DFT results

A titanium interstitial (Ti_i) in wurtzite GaN (P63mc, no. 186) (charge +3, spin 1/2, about Cs symmetry, nucleus: Ga with 4 N at 1.91 to 2.01 Å, 2.81 Å from the atom with the most spin) was studied in DD-PBE0 on HSE06 geometries (remark: the isotropic part lacks core polarization), where its isotropic ⁶⁹Ga hyperfine coupling a equals 39.4 MHz and its axial ⁶⁹Ga hyperfine coupling b (A∥ = a + 2b) equals 1.27 MHz. A zinc substitutional on gallium (Zn_Ga) in β-Ga2O3 (C2/m, no. 12) (charge +1, spin 1, on the Ga site with 4 O at a mean 1.84 Å, about Cs symmetry, nucleus: Ga with 4 O at 1.82 to 1.87 Å, 3.22 Å from the atom with the most spin, mean of 2 alike) was studied in HSE06 hybrid DFT (remark: the isotropic part lacks core polarization), where its isotropic ⁶⁹Ga hyperfine coupling a equals -13.7 MHz and its axial ⁶⁹Ga hyperfine coupling b (A∥ = a + 2b) equals 0.28 MHz.